Calculated properties

According to PBEsol + Landauer transport, Ag at the Σ5 (210)[001] symmetric tilt grain boundary in fcc Cu (substituting for Cu, 3.5 solute atoms per nm²) (remark: the same calculation in r2SCAN missed its lab check on pure metals' clean boundaries) has a solute-induced increase in specific grain boundary resistance of 0.046 fΩ m², a RA of 0.186 fΩ m², a mean reflection coefficient for electrons of 17.7 % and a Landauer G/A of 0.9540 ×10¹⁵ S/m².
At the r2SCAN + Landauer transport level, Sn substituted for Ti at the (011) twin boundary in TiSi₂ (C54 structure) (0.88 solute atoms per nm², with a the shortest axis and c the longest) (remark: this method missed its lab check on pure metals' clean boundaries; may not be converged) shows a solute-induced increase in specific grain boundary resistance of 0.389 fΩ m², a RA of 1.22 fΩ m², a mean reflection coefficient for electrons of 42.7 % and a Landauer G/A of 0.3508 ×10¹⁵ S/m².
According to PBEsol + Landauer transport, bcc Mo bicrystal with an asymmetric Σ17 61.9° boundary, (1 5̄ 5)/(7̄ 1̄ 1), containing interstitial O (site ranked 19 of 60 from the most stable by a learned potential, 0.71 solute atoms per nm²) (remark: the same calculation in r2SCAN missed its lab check on pure metals' clean boundaries) has a solute-induced increase in specific grain boundary resistance of -0.012 fΩ m², a RA of 0.887 fΩ m², an average electron reflection coefficient, incident from the (1 5̄ 5) grain of 51.2 %, an average electron reflection coefficient, incident from the (7̄ 1̄ 1) grain of 53.6 % and a Landauer G/A of 0.5915 ×10¹⁵ S/m².
At the LAK + Landauer transport level, Al at the Σ7 (321) symmetric tilt boundary with a [1̄11] tilt axis in fcc rhodium (substituting for Rh, 1.23 solute atoms per nm²) (remark: the same calculation in r2SCAN missed its lab check on pure metals' clean boundaries; may not be converged) shows a solute-induced increase in specific grain boundary resistance of -0.008 fΩ m², a RA of 0.486 fΩ m², a mean reflection coefficient for electrons of 53.1 % and a Landauer G/A of 1.092 ×10¹⁵ S/m².
According to LAK + Landauer transport, P substituting for Al at the Σ5 (210)[001] symmetric tilt grain boundary in L12 Al3Sc (2.68 solute atoms per nm²) (remark: the same calculation in r2SCAN missed its lab check on pure metals' clean boundaries; may not be converged) has a solute-induced increase in specific grain boundary resistance of 0.5 fΩ m², a RA of 2.06 fΩ m², a mean reflection coefficient for electrons of 54.2 % and a Landauer G/A of 0.2626 ×10¹⁵ S/m².
At the LAK + Landauer transport level, H at the (11-23)[1-100] symmetric tilt grain boundary in hcp Ru (interstitial, 3.63 solute atoms per nm²) (remark: the same calculation in r2SCAN missed its lab check on pure metals' clean boundaries; the solute changed the boundary's structure; may not be converged) shows a solute-induced increase in specific grain boundary resistance of -0.053 fΩ m², a RA of 0.604 fΩ m², a mean reflection coefficient for electrons of 51.3 % and a Landauer G/A of 0.8502 ×10¹⁵ S/m².
According to r2SCAN + Landauer transport, Ta occupying Al sites at a symmetric tilt boundary in CsCl-type NiAl (Σ = 5, boundary plane (310), tilt axis [001]) (3.86 solute atoms per nm²) (remark: this method missed its lab check on pure metals' clean boundaries; the solute changed the boundary's structure; may not be converged) has a solute-induced increase in specific grain boundary resistance of 0.3 fΩ m², a RA of 0.875 fΩ m², a mean reflection coefficient for electrons of 46.7 % and a Landauer G/A of 0.5338 ×10¹⁵ S/m².
According to r2SCAN + Landauer transport, Ru substituting for Al at the asymmetric 35.4° grain boundary (1 -4 1)/(-11 -4 5) (Σ27) in CsCl-type RuAl (lowest arrangement found, 3.53 antisite atoms per nm²) (remark: this method missed its lab check on pure metals' clean boundaries; includes any change in the boundary's own structure; without spin, though a magnetic state lies lower) has a solute-induced increase in specific grain boundary resistance of 0.115 fΩ m².
According to PBEsol + Landauer transport, H at the Σ5 (210)[001] symmetric tilt grain boundary in fcc Ir (interstitial, 3.03 solute atoms per nm²) (remark: the same calculation in r2SCAN missed its lab check on pure metals' clean boundaries) has a solute-induced increase in specific grain boundary resistance of -0.016 fΩ m², a RA of 0.435 fΩ m², a mean reflection coefficient for electrons of 47.3 % and a Landauer G/A of 1.088 ×10¹⁵ S/m².
At the r2SCAN + Landauer transport level, P substituting for Cu at the (211) twin boundary in θ-CuAl2 (2.71 solute atoms per nm²) (remark: this method missed its lab check on pure metals' clean boundaries; may include another fault beside the boundary; may not be converged) shows a solute-induced increase in specific grain boundary resistance of 0.104 fΩ m², a RA of 1.02 fΩ m², a mean reflection coefficient for electrons of 49.2 % and a Landauer G/A of 0.4833 ×10¹⁵ S/m².